Calculations on TiMnGe (space group P-62m) with r²SCAN yield a bulk modulus K of 114 GPa.
Calculations on Sc9Bi5O5 (space group P4/n) (compare: mixture) with LDA yield a calculated Eg (LDA) of 0.00 eV.
With r²SCAN+rVV10, we obtain for silicon(IV) oxide (space group C2) a magnetic moment per atom of 0.00 Bohr magnetons per atom.
Calculations on NaSiNS (space group Pca21) with r²SCAN yield a self-trapped hole (STH) binding energy of 0.26 eV and a hole polaron level above the VBM of 1.24 eV.